Sc₂SbSe (space group No. 12) by DFT (PBEsol) => elastic Debye temperature 340.1 K
CsRbNbI6 (space group F-43m) by PET-OMAD-S (machine-learned potential) => elastic Debye temperature 114.8 K
HfTiTe4 (space group Imma) by DFT (PBEsol) => elastic Debye temperature 170.9 K
Cd₂BiSbO₆ (space group No. 146) by DFT (r2SCAN) => elastic Debye temperature 326.4 K
Cu₂ZnCdGa₂S₆ (space group No. 1) by hybrid DFT (HSE06) => elastic Debye temperature 328.5 K
PbSn₃Te₂Se₂ (space group No. 65) by DFT (r2SCAN) => elastic Debye temperature 221.2 K
LaZr2Sn (space group Cmcm) by DFT (PBEsol) => elastic Debye temperature 203.7 K
WMo₃P₆As₂ (space group No. 8) by DFT (PBEsol) => elastic Debye temperature 556.6 K
Hf₂Zr₂C₃ (space group No. 2) by DFT (PBEsol) (remark: doubtful: it relaxed to a cell whose proportions differ from the given one's by over 8%) => elastic Debye temperature 510.9 K
In2BP3 (space group I-4m2) by DFT (PBEsol) => elastic Debye temperature 364.2 K
SnSi₈C (space group No. 8) by PET-MAD-S 1.6 (machine-learned potential) => elastic Debye temperature 535.2 K
Zr₃AlO (space group No. 63) by DFT (PBEsol) => elastic Debye temperature 446.2 K